Compound, Symmetry, Functional, Result
YAu3In, "Pmmn, #59", DFT (r2SCAN), yttrium 4d occupation number per atom 2.1; occupied Y 4d band centre relative to EF -3.00 eV; gold 5d occupation number per atom 9.6; occupied Au 5d band centre relative to EF -4.89 eV; indium 5s occupation number per atom 1.3; occupied In 5s band centre relative to EF -5.96 eV
Ir3Zn, "C2/m, #12", DFT (r2SCAN), interband part of Im ε(ω) at a photon energy of 3 eV 19; interband part of Im ε(ω) at a photon energy of 5 eV 7.8